First-principles data

r²SCAN shifted to the HSE06 gap predicts that triclinic CsPu(SO4)2 in P-1, No. 2 has a refractive index at 589 nm (at 11° from a) of 1.58, a refractive index at 589 nm (at 28° from b) of 1.59 and a refractive index at 589 nm (at 19° from c) of 1.60.

r²SCAN+rVV10 shifted to the HSE06 gap gives trigonal NaAgReCl6 in P-31c, No. 163 a refractive index at 589 nm (across c) of 2.11 and a refractive index at 589 nm (along c) of 2.13.

r²SCAN+U shifted to the HSE06 gap predicts that tetragonal MnGaBr2F in P4/mmm, No. 123 has a refractive index at 589 nm (across c) of 2.27 and a refractive index at 589 nm (along c) of 2.18.

r²SCAN shifted to the HSE06 gap predicts that monoclinic K2NiIO6 in C2/m, No. 12 has a refractive index at 589 nm (nearly perpendicular to the bc plane) of 1.75, a refractive index at 589 nm (along b) of 1.77 and a refractive index at 589 nm (at 8° from c) of 2.14.